| Crystal | Symmetry | Method | Result |
|---|---|---|---|
| GaSe₂ | Pm, no. 6 | r²SCAN+rVV10 | hole DOS effective mass 1.4 mₑ; valence band effective density of states N_v at 300 K 4.3e+19 cm⁻³; energy spacing of the two uppermost valence bands 1.24 eV |
| Ag₂AsCl₅ | P1, no. 1 | r²SCAN+rVV10 | hole DOS effective mass 2.5 mₑ; valence band effective density of states N_v at 300 K 1e+20 cm⁻³; energy spacing of the two uppermost valence bands 1.08 eV |
| BaAl₂Br₈ | P2/c, no. 13 | r²SCAN+rVV10 | hole DOS effective mass 3.4 mₑ; valence band effective density of states N_v at 300 K 1.6e+20 cm⁻³; energy spacing of the two uppermost valence bands 0.00 eV |
| chromous bromide (CrBr₂) | C2/m, no. 12 | r²SCAN+U+rVV10 | hole DOS effective mass 10 mₑ; valence band effective density of states N_v at 300 K 8e+20 cm⁻³; separation of the two highest valence bands in the VBM spin channel 0.00 eV |
| HgTiCl₃ | P1̄, no. 2 | r²SCAN+U+rVV10 | hole DOS effective mass 1.2 mₑ; valence band effective density of states N_v at 300 K 3.5e+19 cm⁻³; separation of the two highest valence bands in the VBM spin channel 1.16 eV |
| PdTeO3 | C2/m | r²SCAN+rVV10 | hole DOS effective mass 2.6 mₑ; valence band effective density of states N_v at 300 K 1e+20 cm⁻³; energy spacing of the two uppermost valence bands 0.69 eV |
| Mn₂VBr₆ | C2/m, no. 12 | r²SCAN+U+rVV10 | hole DOS effective mass 5.3 mₑ; valence band effective density of states N_v at 300 K 3e+20 cm⁻³; separation of the two highest valence bands in the VBM spin channel 0.08 eV |
| AlPS4 | C2/m | r²SCAN+rVV10 | hole DOS effective mass 2.6 mₑ; valence band effective density of states N_v at 300 K 1e+20 cm⁻³; energy spacing of the two uppermost valence bands 0.18 eV |
| stannous metaphosphate (SnP₂O₆) | Pbca, no. 61 | r²SCAN+rVV10 | hole DOS effective mass 4.9 mₑ; valence band effective density of states N_v at 300 K 2.7e+20 cm⁻³; energy spacing of the two uppermost valence bands 0.00 eV |
| LaSbS₃ | P2₁/c, no. 14 | r²SCAN+rVV10 | hole DOS effective mass 0.78 mₑ; valence band effective density of states N_v at 300 K 1.7e+19 cm⁻³; energy spacing of the two uppermost valence bands 0.43 eV |
| CsLiO | Cmce, no. 64 | r²SCAN+rVV10 | hole DOS effective mass 6.8 mₑ; valence band effective density of states N_v at 300 K 4.5e+20 cm⁻³; energy spacing of the two uppermost valence bands 0.00 eV |
| Mn2VCl6 | C2/m | r²SCAN+U+rVV10 | hole DOS effective mass 7.3 mₑ; valence band effective density of states N_v at 300 K 4.9e+20 cm⁻³; separation of the two highest valence bands in the VBM spin channel 0.11 eV |
| Hg(BF₄)Cl | C2/m, no. 12 | r²SCAN+rVV10 | hole DOS effective mass 5.4 mₑ; valence band effective density of states N_v at 300 K 3.2e+20 cm⁻³; energy spacing of the two uppermost valence bands 0.18 eV |
| PuHfBr6 | C2/m | r²SCAN+rVV10 | hole DOS effective mass 6.1 mₑ; valence band effective density of states N_v at 300 K 3.8e+20 cm⁻³; separation of the two highest valence bands in the VBM spin channel 0.24 eV |
| CaAuBr₄ | P2₁/c, no. 14 | r²SCAN+rVV10 | hole DOS effective mass 5.7 mₑ; valence band effective density of states N_v at 300 K 3.5e+20 cm⁻³; separation of the two highest valence bands in the VBM spin channel 0.00 eV |
| InCrBr6 | C2 | r²SCAN+U+rVV10 | hole DOS effective mass 3.0 mₑ; valence band effective density of states N_v at 300 K 1.3e+20 cm⁻³; separation of the two highest valence bands in the VBM spin channel 0.06 eV |
| VOF3 | Pna21 | r²SCAN+rVV10 | hole DOS effective mass 28 mₑ; valence band effective density of states N_v at 300 K 3.8e+21 cm⁻³; energy spacing of the two uppermost valence bands 0.00 eV |
| pyrophyllite dehydroxylate (Al₂Si₄O₁₁) | - | r²SCAN+rVV10 | hole DOS effective mass 6.7 mₑ; valence band effective density of states N_v at 300 K 4.4e+20 cm⁻³; energy spacing of the two uppermost valence bands 0.61 eV |
| LaAt3 | Cmcm | r²SCAN+rVV10 | hole DOS effective mass 0.83 mₑ; valence band effective density of states N_v at 300 K 1.9e+19 cm⁻³; energy spacing of the two uppermost valence bands 0.41 eV |
| BeGeBr₄ | Cmcm, no. 63 | r²SCAN+rVV10 | hole DOS effective mass 6.5 mₑ; valence band effective density of states N_v at 300 K 4.2e+20 cm⁻³; energy spacing of the two uppermost valence bands 0.00 eV |
| Au₂SnF₈ | P1̄, no. 2 | r²SCAN+rVV10 | hole DOS effective mass 20 mₑ; valence band effective density of states N_v at 300 K 2.2e+21 cm⁻³; energy spacing of the two uppermost valence bands 0.01 eV |
| niobium oxydiiodide (NbOI₂) | C2, no. 5 | r²SCAN+rVV10 | hole DOS effective mass 5.0 mₑ; valence band effective density of states N_v at 300 K 2.8e+20 cm⁻³; energy spacing of the two uppermost valence bands 0.09 eV |
| Zr₂TeSe₃ | Cc, no. 9 | r²SCAN+rVV10 | hole DOS effective mass 0.63 mₑ; valence band effective density of states N_v at 300 K 1.3e+19 cm⁻³; energy spacing of the two uppermost valence bands 0.01 eV |
| Tl2PbSnF6 | P1 | r²SCAN | hole DOS effective mass 2.3 mₑ; valence band effective density of states N_v at 300 K 8.5e+19 cm⁻³; energy spacing of the two uppermost valence bands 1.24 eV |
| Pd2Te3 | Cmcm | r²SCAN+rVV10 | hole DOS effective mass 1.6 mₑ; valence band effective density of states N_v at 300 K 5e+19 cm⁻³; energy spacing of the two uppermost valence bands 0.00 eV |
| IrBrF₂ | C2/m, no. 12 | r²SCAN+rVV10 | hole DOS effective mass 6.3 mₑ; valence band effective density of states N_v at 300 K 4e+20 cm⁻³; energy spacing of the two uppermost valence bands 0.34 eV |
| orpiment (arsenious sulfide) | - | r²SCAN+rVV10 | hole DOS effective mass 2.1 mₑ; valence band effective density of states N_v at 300 K 7.4e+19 cm⁻³; energy spacing of the two uppermost valence bands 0.11 eV |
| CaH3SBr3 | Cm | r²SCAN+rVV10 | hole DOS effective mass 7.7 mₑ; valence band effective density of states N_v at 300 K 5.4e+20 cm⁻³; energy spacing of the two uppermost valence bands 0.00 eV |
| Au2O(SeO3)2 | Pba2 | r²SCAN+rVV10 | hole DOS effective mass 23 mₑ; valence band effective density of states N_v at 300 K 2.8e+21 cm⁻³; energy spacing of the two uppermost valence bands 0.00 eV |
| C14H18MgO6 | P21/c | r²SCAN+rVV10 | hole DOS effective mass 5.7 mₑ; valence band effective density of states N_v at 300 K 3.4e+20 cm⁻³; energy spacing of the two uppermost valence bands 0.02 eV |
| ZrSe₂I₂ | C2/m, no. 12 | r²SCAN+rVV10 | hole DOS effective mass 4.0 mₑ; valence band effective density of states N_v at 300 K 2e+20 cm⁻³; energy spacing of the two uppermost valence bands 0.07 eV |
| MnSn₂(BO₃)₂ | C2/m, no. 12 | r²SCAN+U+rVV10 | hole DOS effective mass 5.8 mₑ; valence band effective density of states N_v at 300 K 3.5e+20 cm⁻³; separation of the two highest valence bands in the VBM spin channel 0.03 eV |